We ran HSE06 (partly with r2SCAN force constants) + T-matrix and Boltzmann transport on interstitial Ni in 3C-SiC (space group F-43m) (neutral, 1e20 defects/cm³) (remark: the same calculation in r2SCAN missed its lab check; may not be converged in the phonon mesh) and found that its thermal conductivity (lattice part, 200 K) is 335 W/mK, its thermal conductivity (lattice part, 400 K) is 194 W/mK and its thermal conductivity (lattice part, 600 K) is 138 W/mK.